Crystal; Symmetry; Case; Functional; Remark; Result
Ti(CH3)Cl3(ads) → Ti(CH3)Cl2(ads) + Cl(ads) on C54 TiSi2(111) (Si termination, CH3 precoverage 8.8 nm⁻²); -; 1.36 nm² cell; harmonic transition-state theory on RPBE//rev-vdW-DF2; "the barrier may be too high, as the path starts above the reactants' lowest state; the surface itself rearranges; the layer rearranges into a higher form than its reference, and a lower one may exist; may include a further rebuilding of the surface; may be too fast, as any rise to the separated fragments isn't counted"; log10 of the reactive sticking probability at 300 °C, assuming no blocking by the layer -36.9
amorphous InGaZnO4 of low density (5.53 g/cm³); -; "Zn atom (neighbours O at 1.91, 1.96 and 2.17 Å; H at 1.59 Å; nearest metal In at 2.96 Å; 1.59 Å from the defect) at two interstitial H from a split H2 (charge 0; as one H on metal and a hydroxyl; the metals nearest to either H are Zn at 1.6 Å, Ga at 2.4 Å, Zn at 2.5 Å, Ga at 2.6 Å and Zn at 2.7 Å)"; HSE06 ΔSCF on r2SCAN geometries; "not checked against measurements; a learned potential made the glass"; core-electron binding energy shift ΔCEBE of Zn 2p from the Zn mean in the defect-free film -0.36 eV
Aurivillius-phase strontium bismuth tantalate; Cmc2_1; Sc_Ta; DD-RSH-CAM; less sure for a partly filled d or f shell; "(+2/+1) level's depth below the conduction band minimum 3.33 eV; (+1/-2) level's depth below the conduction band minimum 2.96 eV"
amorphous In-Zn oxide (In:Zn = 1:5); -; "In atom (bonded to 6 O; 3.59 Å from the defect) at an O vacancy (charge +2; the missing O was bonded to 4 Zn; nearest metals Zn at 2.2 Å, Zn at 2.2 Å, Zn at 2.3 Å, Zn at 2.6 Å and In at 2.9 Å)"; r2SCAN; "such values missed their lab check, which had only other elements; a learned potential made the glass"; "C_Q (e²qQ/h) of ¹¹⁵In -113 MHz; EFG asymmetry parameter η 0.39"
a bilayer of MoSiGeN4 (N-Ge-N-Mo-N-Si-N from the bottom) on MoSi2N4 in AbBcBbA BcCaCcB stacking; -; sites lettered from the bottom, anions in capitals, strained to a common lattice; LDA; not checked against measurements; "perpendicular distance between facing atomic planes of neighbouring layers 2.904 Å; potential step (top vacuum minus bottom vacuum) 701.9 mV; in-plane rigid-layer mode frequency 17.8 1/cm; LB mode frequency (rigid-layer approximation) 27.3 1/cm"
reactant complex (RC) for the ligand-exchange reaction PtHF5 + BH3 → PtH2F4 + BH2F in the gas phase; -; triplet; PW6B95-D3(BJ)//ωB97X-D3(BJ); "not checked against measurements; a species has a lower, rearranged form; strong spin-orbit coupling is left out"; enthalpy at 298 K with respect to the infinitely separated reactants -308.9 kJ/mol
diamond (carbon); -; Be_C-Be_C pair, charge +1, spin 1/2, about Cs symmetry, nucleus: C with 3 C at 1.50 to 1.53 Å and 1 Be at 1.86 Å, 2.71 Å from the atom with the most spin, mean of 2 alike; HSE06; -; "smallest-magnitude principal component of the carbon-13 HFC tensor 23.9 MHz; intermediate-magnitude principal value of the ¹³C hyperfine tensor 24.3 MHz; A(¹³C) principal value (largest in magnitude) 66.4 MHz; part of the ¹³C hyperfine constant a_iso due to core-electron spin polarization -15.7 MHz"
purple plague; Fm-3m; Hf_Al, rich limits set by the pure elements or spontaneous vacancies, ignoring other compounds; optB86b-vdW on r2SCAN geometries; not checked against measurements; "defect formation energy of dissolved Hf, Au-rich chemical potentials, bulk Hf reference 0.09 eV; defect formation energy of dissolved Hf, Al-rich chemical potentials, bulk Hf reference 0.75 eV"
rutile germanium dioxide; P4_2/mnm; Cr_Ge, charge +1, spin 1/2, about D2h symmetry, nucleus: Ge with 6 O at 1.87 to 1.96 Å, 3.46 Å from the atom with the most spin, mean of 4 alike; DD-PBE0 on HSE06 geometries; the isotropic part lacks core polarization; "isotropic component of the germanium-73 hyperfine tensor -3.12 MHz; b(⁷³Ge) (hyperfine tensor with A∥ = a + 2b) -0.25 MHz"
the transition state of the gas-phase protolysis W(CH3O)2F4 + CH3OH → W(CH3O)3F3 + HF; -; singlet path; ωB97X-D3(BJ); -; "length of the W-F bond being cleaved 2.43 Å; Mayer bond order (MBO) of the W–F bond being broken 0.32; length of the H-O bond being cleaved 1.26 Å; Mayer bond order (MBO) of the H–O bond being broken 0.38; r_W–O (forming bond) 2.06 Å; Mayer bond index for the forming W-O bond 0.74"
surface dissociation step H2(ad) → 2 H(ad) on ruthenium(0001) with a pre-existing fluorine coverage of 11.8 atoms per nm²; -; 1.02 nm² cell; harmonic transition-state theory on RPBE//rev-vdW-DF2; -; "log10(k1/s⁻¹), forward step, T = 200 °C 0.2; log10(k1/s⁻¹), forward step, T = 300 °C 1.9; log10(k1/s⁻¹), forward step, T = 400 °C 3.0; lg(k_rev/s⁻¹) at 300 °C, site-normalised, unit coverages 5.1; log10 of the reactive sticking probability at 300 °C, assuming no blocking by the layer -10.7"
NH2 on bare beta-Si3N4(10-10); -; coverage 0.76 per nm², intact; r2SCAN+rVV10; a bond of the surface opens; "surface deformation energy 1.02 eV; E_def(adsorbate) 0.08 eV; adsorbate-surface interaction energy relative to the deformed fragments -5.85 eV; ΔEc,nl on adsorption (nonlocal dispersion term) -0.06 eV; ΔE_ZPE on adsorption 0.18 eV; highest harmonic vibrational frequency of the adsorbate 3684 1/cm"
monoclinic HfO2; P21/c; Nb on Hf's site next to Zr on Hf's site, charge 0, spin 1/2, about C1 symmetry, nucleus: Hf with 7 O at 2.05 to 2.25 Å, 3.45 Å from the atom with the most spin; PBEsol on HSE06 geometries; -; net spin within the atom's Voronoi cell 0.009 electrons
tungsten disulfide; -; recoil event initiated on the sulfur sublattice, 2H polytype, bonded to 3 W, 150-atom cell at 0 K, at r2SCAN+rVV10's lattice, kicked about 3° off [000-1], 128° from pointing at a bonded neighbour, on a line that passes 0.2 Å from the W atom 4.7 Å ahead, one trajectory after a recoil of 9.09 eV; r2SCAN molecular dynamics; -; "PKA kinetic energy at t = 4.37 fs 8.42 eV; PKA kinetic energy at t = 5.95 fs 7.96 eV; PKA kinetic energy at t = 9.26 fs 6.90 eV; PKA kinetic energy at t = 12.83 fs 5.74 eV; PKA kinetic energy at t = 18.92 fs 3.95 eV; PKA kinetic energy at t = 26.47 fs 2.21 eV"
dissociation of adsorbed H2O2 into 2 adsorbed OH on Ir(111) at an O precoverage of 9.7 nm⁻²; -; 1.03 nm² cell; rev-vdW-DF2; "not checked against measurements; the layer rearranges into a higher form than its reference, and a lower one may exist; the search may have missed a lower arrangement of the layer"; reaction energy for separately adsorbed reactants and products -1.68 eV
a-Ga-Zn-O (cation ratio Ga:Zn = 1:5); -; O atom (bonded to 1 Ga and 3 Zn at 1.82 to 2.07 Å), defect-free, quenched sample 5; r2SCAN with semicore states; "such values missed their lab check; a learned potential made the glass"; ¹⁷O C_Q -2.92 MHz
Sb2Te3; -; recoiling Te atom, tetradymite structure, bonded to 3 Sb, 140-atom cell at 0 K, at r2SCAN+rVV10's lattice, kicked about 3° off [000-1], 121° from pointing at a bonded neighbour, on a line that passes 2.2 Å from the Sb atom 4.8 Å ahead, one trajectory after a recoil of 10.9 eV; r2SCAN molecular dynamics; -; "distance of the primary knock-on atom (PKA) from its initial position at 78.57 fs 2.65 Å; distance of the primary knock-on atom (PKA) from its initial position at 121.07 fs 3.53 Å; distance of the primary knock-on atom (PKA) from its initial position at 179.05 fs 4.20 Å; distance of the primary knock-on atom (PKA) from its initial position at 261.55 fs 4.37 Å; distance of the primary knock-on atom (PKA) from its initial position at 396.55 fs 4.46 Å; distance of the primary knock-on atom (PKA) from its initial position at 591.55 fs 4.89 Å"
hydroxylated MgO(111), with 13.1 bridging OH per nm²; -; recoil ejection of Mg from the surface, kick along the outward normal to the Mg atom, which has 6 Mg-O bonds to the surface and lies 2.02 Å below the highest atom, 0.91 nm² cell at 0 K; r2SCAN molecular dynamics; "not checked against measurements; it probably comes clear as an ion, and the cost of making it neutral is counted; it probably has to squeeze past another atom; from the kinematics of one elastic head-on hit from behind, so not a sputtering threshold"; "binary-collision lower limit on the He ion energy needed for the threshold recoil 44.3 eV; binary-collision lower limit on the Ne ion energy needed for the threshold recoil 21.7 eV; binary-collision lower limit on the Ar ion energy needed for the threshold recoil 22.9 eV; binary-collision lower limit on the Kr ion energy needed for the threshold recoil 30.9 eV; binary-collision lower limit on the Xe ion energy needed for the threshold recoil 40.8 eV; minimum electron kinetic energy needed to reach the recoil threshold 199 keV"
gaseous ZrCl2(OMe)2; -; name: dichlorodimethoxozirconium; binary-encounter-Bethe (BEB) theory on Hartree-Fock orbitals with an ωB97M-V threshold; not checked against measurements; Maxwell-averaged electron ionisation rate coefficient ⟨σv⟩ at Te = 2 eV 2.3e-16 m³/s
carbon segregated at the W(001)∥TiN(001) coincidence interface; -; one solute atom per 0.80 nm², matched at 8:9 surface cells, rotated by 45°, TiN strained by -0.2% and -0.2%; PBEsol; "the same calculation in r2SCAN missed its lab check; an idealized interface, with no sites tried inside the TiN"; Rice-Wang strengthening energy per solute atom (positive = strengthening, negative = embrittling), solute remaining on the TiN surface 2.90 eV
gaseous SiH3(hmds); -; name: (bis(trimethylsilyl)amino)silane; binary-encounter-Bethe (BEB) theory on G0W0 levels//ωB97X-D3(BJ); not checked against measurements; "total electron-impact ionization cross section Q_ion(70 eV) 32.6 Å²; total electron-impact ionization cross section Q_ion(100 eV) 31.1 Å²; total electron-impact ionization cross section Q_ion(200 eV) 23.9 Å²; total electron-impact ionization cross section Q_ion(500 eV) 13.7 Å²; total electron-impact ionization cross section Q_ion(1000 eV) 8.21 Å²"
α-Al2O3(0001), hydroxylated, 15.3 bridging OH groups/nm²; -; reaction O-H* + Ta(NtBu)(NEt2)3 → O-Ta(NtBu)(NEt2)2* + HNEt2 (first ligand exchange), 1.37 nm² cell; r2SCAN+rVV10; -; "zero-point vibrational energy (ZPVE) correction to the barrier height, measured from the adsorbed state -0.04 eV; ZPE correction to the transition state energy, referenced to the separated reactants -0.04 eV; ZPE correction to the adsorption energy of the unreacted adsorbed state 0.00 eV; ΔZPE of reaction (separated reactants → separated products) -0.02 eV"
H interstitial in amorphous In-Si-O (In:Si = 14:1); -; charge -1, as a hydroxyl whose O is bonded to In at 2.21 Å, In at 2.23 Å, with the next O 1.92 Å from H; r2SCAN; "a learned potential made the glass; this method's wavenumbers just missed their lab check"; "O-H stretching vibration wavenumber without anharmonic correction 3352 1/cm; O–H distance 0.984 Å; QB(H) 0.59 e"
cyclo[C(CHCH)CHCHCHCH]* on Rh(100); -; -; r2SCAN+rVV10//rev-vdW-DF2; the same calculation in rev-vdW-DF2 missed its lab check; formation energy with CH4(g) and H2(g) as reference states 5.58 eV
grain-boundary diffusion of Co along the Σ11 (113)[1-10] symmetric tilt boundary of fcc Cu; -; -; PBEsol; the same calculation in r2SCAN missed its lab check; "Q along [1-10] (formation + migration) 1.64 eV; Q along [33-2] (formation + migration) 2.02 eV; activation energy difference relative to bulk diffusion, along the easiest direction -0.72 eV; effective boundary activation energy with segregation, Qgb + E_seg, minus the bulk activation energy (lowest-Q direction) -0.70 eV"
(100)-oriented Si0.5Ge0.5 with a bare surface (tilted dimers, p(2×2) superstructure); -; "Si atom (bonded to 3 C and N; one of 2 alike) of intact adsorbed SiMe3(NHSiMe3), coverage 0.82 per nm²"; PBEsol ΔSCF on r2SCAN+rVV10 geometries; "not checked against measurements; one random arrangement of the alloy"; Si 2p3/2 core-electron binding-energy shift relative to Si with N and 3 C neighbours in gas-phase SiMe3(NHSiMe3) 0.52 eV
one Pb atom on substrate-free monolayer 1H-MoSe2 with one vacant Mo site; -; -; HSE06+rVV10 on r2SCAN+rVV10 geometries; the same calculation in r2SCAN+rVV10 missed its lab check; "adsorption energy at the most stable site, relative to the isolated atom (positive = bound) 4.58 eV; transition-state energy for penetration relative to the free atom -2.98 eV; ΔE at the most stable site, relative to an adatom on the defect-free sheet -3.50 eV; energy relative to an adatom on the pristine sheet at the transition state for passing through -1.91 eV"
(CH3)3CNH2 on the (110) surface of molybdenum precovered with 3.6 N(CH3)2 species per nm²; -; 1.12 nm² cell; r2SCAN+rVV10//rev-vdW-DF2; "the same calculation in rev-vdW-DF2 missed its lab check on clean surfaces; the layer rearranges into a higher form than its reference, and a lower one may exist"; "binding energy to the surface (negative if bound) -0.31 eV; change in E_ads with respect to the pristine surface (positive = less strongly bound) 1.18 eV"
2H-MoS2:C (P63/mmc, [C] = 7.7×10²⁰ cm⁻³, 2.08% of S sites); -; bulk layered crystal, periodic array of neutral dopants, at the undoped r2SCAN+rVV10 lattice, no spin-orbit coupling; r2SCAN on r2SCAN+rVV10 geometries; not checked against measurements; "dopant-induced shift of the lowest CBM sublevel 0.042 eV; spectral weight of the lowest sublevel of the split CBM 81 %; change in energy on doping of the second-lowest level arising from the conduction band edge splitting 0.309 eV; spectral weight of the first excited sublevel of the split conduction band minimum (CBM) 8 %"
a-In-Ga-O (cation ratio In:Ga = 3:1); -; "O atom (bonded to 3 In and 1 Ga; 2.90 Å from the defect) (the higher in coupling of 2 such) at an O vacancy (charge 0; the missing O was bonded to 3 In and 1 Ga; nearest metals Ga at 1.6 Å, In at 2.0 Å, In at 2.3 Å, In at 2.7 Å and Ga at 3.4 Å)"; HSE06 on r2SCAN geometries; "such values missed their lab check; a learned potential made the glass; it may ionize in a larger cell"; ¹⁷O C_Q 2.06 MHz
amorphous In-Ga-Zn-O (In:Ga:Zn = 1:3:6); -; "O atom (bonded to 1 Ga and 2 Zn; 3.47 Å from the defect) at an O vacancy with one H 4.0 Å away (charge -1; as H on metal; the missing O was bonded to 2 Ga and 2 Zn; the metals nearest to the vacant site are Ga at 1.3 Å, Zn at 1.8 Å, Zn at 2.0 Å, Zn at 3.1 Å and Ga at 3.6 Å)"; HSE06 on r2SCAN geometries; "such values missed their lab check; a learned potential made the glass; metals trap two of the electrons, and in HSE06 such forms are almost never as stable as charge +1; includes a lasting rearrangement of the glass; the sign means little, as η is near 1"; ¹⁷O C_Q 4.03 MHz
wurtzite aluminum nitride; -; Be_Al-S_N pair, in its lowest form at each charge; HSE06; not checked against measurements; "(+1/0) level relative to the valence band maximum 0.30 eV; pressure coefficient of ε(+1/0) − EV -18 meV/GPa; linear pressure coefficient of E_CBM − ε(+1/0) 62 meV/GPa"